Computed values

Crystal & Symmetry & Method & Remark & Result \\
\hline
Zn4Ag5Sr2 & Fmmm & r²SCAN & - & C44 26.2 GPa; C55 30.0 GPa; C66 21.0 GPa \\
LaMg3In2 & C2/m & r²SCAN & - & C46 0.7 GPa \\
GaNi5Fe2 & Fmmm & r²SCAN & - & C44 128 GPa; C55 50.5 GPa; C66 113 GPa \\
C16H10AuN6NaS6 & P21/c & r²SCAN+rVV10 & - & C11 40.8 GPa; C12 12.5 GPa; C13 9.9 GPa; C22 18.2 GPa; C23 11.3 GPa; C33 16.3 GPa \\
Sc3Te & Cmcm & r²SCAN & - & C11 118 GPa; C12 34.8 GPa; C13 52.8 GPa; C22 121 GPa; C23 47.9 GPa; C33 117 GPa \\
LaSeO3F & P21/m & r²SCAN & elastically unstable & C44 7.3 GPa; C55 6.5 GPa; C66 4.2 GPa; C15 -0.5 GPa; C25 -6.5 GPa; C35 -16.5 GPa \\
Y5CTe4 & I4 & r²SCAN+rVV10 & - & C16 -8.4 GPa \\
Te2SeO7 & Pmn21 & r²SCAN+rVV10 & - & C11 62.3 GPa; C12 36.1 GPa; C13 20.7 GPa; C22 53.9 GPa; C23 19.9 GPa; C33 50.4 GPa \\